DFT results

| crystal | symmetry | system | functional | remark | average electron effective mass [mₑ] | expt. |
|---|---|---|---|---|---|---|
| C6H10S2 | P21/c | -1.5% biaxial strain in the (001) plane | rVV10 | doubtful | 0.75 | - |
| C4O2S4 | P2_1/c, no. 14 | 1 GPa | LDA | - | 1.89 | - |
| C5H4N2O3S2 | P-1, no. 2 | biaxially strained by -2.4% in the (001) plane | rVV10 | - | 2.44 | - |
| C16H14IN3Te2 | P1 | - | HSE06+D3(BJ) | - | 3.03 | - |
| C6H14O5 | C2, no. 5 | 3 GPa | optB88-vdW | - | 2.57 | - |
| Sn4S6SeTe | R3m, no. 160 | - | mBJ | - | 0.46 | - |
| CaB2Se4 | I4/m, no. 87 | using the CaB2S4 cell parameters | rVV10 | - | 0.81 | - |
| Ga4BP5 | I-4m2, no. 119 | - | SCAN+rVV10 | - | 0.36 | - |
| Ag2HfSO6 | Fm-3m | at 2.5 GPa | HLE17 | - | 0.53 | - |
| NaScTe2 | R-3m, no. 166 | - | PBEsol | - | 0.56 | - |
| Ba2Al2O5 | P4/mmm, no. 123 | - | PBEsol | - | 0.65 | - |
| tetragonal scheelite BiVO4 | I4_1/a, no. 88 | -2% uniaxial strain parallel to [001] | PBEsol | - | 1.06 | - |
| CdMg2ZnTe4 | Pmm2, no. 25 | - | LDA | - | 0.12 | - |
| 3R-AgInO2 | - | biaxially strained by -1% in the (11-20) plane | HSE06 | - | 0.33 | - |
| Ba3CaSn2O8 | P-3m1, no. 164 | - | r2SCAN | - | 0.43 | - |
| SrMnTeO6 | P312, no. 149 | - | HSE06 | - | 2.11 | - |
| CS2 | P42/mnm | at 1 GPa | mBJ | - | 1.36 | - |
| Ba2Mg2Sb3 | C2/m, no. 12 | +0.5% uniaxial strain parallel to [001] | r2SCAN | doubtful | 0.47 | - |
| 2H-GaP | - | applied [1-100]–[11-20] shear of +2.25% | r2SCAN | - | 0.33 | GaP (F-43m): electron mass = 0.25 m_e (n-type, cyclotron mass, B along [100], pulsed-field cyclotron resonance) |
| Pb2Mg2SSe3 | P4mm, no. 99 | biaxially strained by +3% in the (110) plane | SG4 | - | 0.54 | - |
| W3MoO12 | I4mm, no. 107 | 12 GPa | PBEsol | doubtful | 0.23 | - |
| CO2 | Pbcn, no. 60 | -2.25% biaxial (100) strain at constant perpendicular cell length | rVV10 | - | 0.72 | - |
| corundum-type In2S3 | - | applied [11-20]–[1-100] shear of +5.4% | BEEF-vdW | - | 0.09 | - |
| Mg2Zn3STe4 | R3m, no. 160 | - | MS2 | - | 0.21 | - |
| CsLi2Br3 | P-4m2, no. 115 | - | r2SCAN-L | - | 0.38 | - |
| trirutile-type MgTa2O6 | - | +1.5% uniaxial strain parallel to [110] | PBEsol | - | 1.49 | - |
| 3R-MoS2 | - | applied [11-20]–[0001] shear of +4.5% | HSE06+D3 | doubtful | 0.60 | MoS2 (P63/mmc): electron mass = 0.85 m_e (approximate, electron-doped surface layer, density of order 1e13 cm-2, ARPES) |
| C16H24B2P2 | P-1, no. 2 | - | HSE06+D3(BJ) | - | 2.03 | - |
| Sr2Pb4O4BrCl3 | P1 | -1% biaxial strain in the (001) plane | rev-vdW-DF2 | - | 0.55 | - |
| YScGaN3 | Imm2 | at 7.5 GPa | LAK | - | 0.40 | - |
| C2N2S | Cmce, no. 64 | using the C2N2Se cell parameters | rVV10 | - | 1.48 | - |
| AsN9 | R-3 | on the lattice of SbN9 | MVS | - | 3.33 | - |